Calculated properties

With LDA on PBEsol geometries, we obtain for randomly located carbon interstitial defects (C_i) in cubic CoSi2 in Fm-3m (2.9 per 100 lattice sites, begun near sites of Co, with those atoms pushed between the sites instead) an energy change per interstitial atom on starting instead at the ML-potential-chosen site of 0.23 eV and an energy difference per interstitial, starting on the DFT-searched site instead of the original site of 0.14 eV.
With LDA on PBEsol geometries, we obtain for randomly located oxygen interstitial defects (O_i) in orthorhombic TiSi2 in Cmcm (c = 6.1/100 per lattice site) (remark: the interstitials may not be on their most stable site) an energy change per interstitial if started instead on the site found by a later DFT search of -0.11 eV.